We ran r2SCAN + Landauer transport on Mg at the Σ5 (310)[001] symmetric tilt grain boundary in bcc W (substituting for W, 3.15 solute atoms per nm²) (remark: this method missed its lab check on pure metals' clean boundaries; may not be converged) and found that its change in specific resistance relative to the clean grain boundary is 0.52 fΩ m², its AR is 1.66 fΩ m², its 1 − T̄ (T̄ = mean electron transmission probability) is 59.1 % and its Landauer conductance per unit area is 0.3565 ×10¹⁵ S/m².
We ran PBEsol + SOC + Landauer transport on Mg at the Σ9 (221)[1-10] symmetric tilt grain boundary in fcc Ir (substituting for Ir, 2.25 solute atoms per nm²) (remark: the same calculation in r2SCAN missed its lab check on pure metals' clean boundaries; may not be converged) and found that its change in specific resistance relative to the clean grain boundary is 0.156 fΩ m², its AR is 0.827 fΩ m², its 1 − T̄ (T̄ = mean electron transmission probability) is 60.8 % and its Landauer conductance per unit area is 0.7345 ×10¹⁵ S/m².
We ran PBEsol + Landauer transport on silver at a Σ13 (431)[-111] symmetrical tilt grain boundary in body-centered cubic molybdenum (substituting for Mo, 0.99 solute atoms per nm²) (remark: the same calculation in r2SCAN missed its lab check on pure metals' clean boundaries; may not be converged) and found that its change in specific resistance relative to the clean grain boundary is 0.044 fΩ m², its AR is 0.815 fΩ m², its 1 − T̄ (T̄ = mean electron transmission probability) is 50.0 % and its Landauer conductance per unit area is 0.6138 ×10¹⁵ S/m².
When P at the Σ13 (320)[001] symmetric tilt grain boundary in fcc Cu (substituting for Cu, 1.45 solute atoms per nm²) is calculated with r2SCAN + Landauer transport (remark: this method missed its lab check on pure metals' clean boundaries; may not be converged), the change in specific resistance relative to the clean grain boundary is 0.164 fΩ m², the AR is 0.282 fΩ m², the 1 − T̄ (T̄ = mean electron transmission probability) is 24.7 % and the Landauer conductance per unit area is 0.8770 ×10¹⁵ S/m².